First-principles data

Task: estimate the DFT-r2SCAN result for a neutral vacant lanthanum site (Va_La) in a sheet of LaTlI (supercell of 24 atoms) (remark: doubtful).
Answer: work function 4.2 eV

Q: What does r2SCAN+rVV10 give for the (110) surface of Ti3Co5Al2 in P4/mmm (6.2 Å film) (remark: doubtful)?
A: The work function is 4.5 eV.